Simulation summary

According to r²SCAN, Na on Hf's site in monoclinic HfO2 (P21/c) (net spin 1 μB at charge 0 and 0 μB at charge -1, in a metastable form at charge -1) (remark: one vibration describes it poorly; from an extrapolated curve; such barriers missed their lab check, and real ones can be far lower) has a classical electron capture barrier at charge 0 from the configuration coordinate diagram of 1.87 eV and a Marcus barrier for electron capture in charge state 0 of 1.23 eV.

At the r²SCAN level, substitutional Ge on the N site (Ge_N) in gallium nitride (net magnetization 2 μB (q = +1), 1 μB (q = 0)) (remark: from an extrapolated curve; such barriers missed their lab check, and real ones can be far lower) shows a classical electron capture barrier at charge +1 from the configuration coordinate diagram of 0.52 eV and a classical hole trapping barrier from configuration-coordinate potential energy curves, defect charge 0 before capture of 0.10 eV.

At the HSE06 level, substitutional Te on the O site (Te_O) in beta-gallium(III) oxide (C2/m) (O site with Ga coordination number 3 and average bond distance 1.91 Å, supercell moment 1 μB for charge +1, 0 μB for charge 0) (remark: one charge is never the lowest (negative U); such barriers missed their lab check, and real ones can be far lower) shows a classical electron capture barrier at charge +1 from the configuration coordinate diagram of 0.26 eV and a Marcus barrier for electron capture in charge state +1 of 0.30 eV.

At the r²SCAN level, substitutional Ir on the Si site (Ir_Si) in beta-silicon nitride (net magnetization 1 μB (q = 0), 2 μB (q = -1)) (remark: the spin is unsure; from an extrapolated curve; such barriers missed their lab check, and real ones can be far lower) shows a classical electron capture barrier at charge 0 from the configuration coordinate diagram of 1.99 eV and a classical hole trapping barrier from configuration-coordinate potential energy curves, defect charge -1 before capture of 1.01 eV.

According to HSE06, Ti on Si's site next to a vacancy of C in 4H-SiC (P63mc) (on the hexagonal site of C and the quasi-cubic site of Si, net spin 0 μB at charge +2 and 1 μB at charge +1) (remark: from an extrapolated curve; such barriers missed their lab check, and real ones can be far lower) has a classical electron capture barrier at charge +2 from the configuration coordinate diagram of 2.10 eV.

At the DD-r²SCAN level, a pair made of a substitutional S impurity and an interstitial H atom (S_Si–Hᵢ) in silicon (net magnetization 0 μB (q = +1), 1 μB (q = 0)) (remark: depends on the cell's size; from an extrapolated curve; such barriers missed their lab check, and real ones can be far lower) shows a classical electron capture barrier at charge +1 from the configuration coordinate diagram of 0.07 eV.